DFT results

formula & space group & system & method & remark & equilibrium activation energy for diffusion by the interstitial mechanism, relative to its most stable site (W-rich limit) [eV] & equilibrium activation energy for diffusion by the interstitial mechanism, relative to its most stable site (C-rich limit) [eV] \\
\hline
W2C & P-31m & dissolved Fe, rich limits set by the pure elements or spontaneous vacancies, ignoring other compounds & optB86b-vdW on r2SCAN geometries & not checked against measurements & 4.09 & 4.17 \\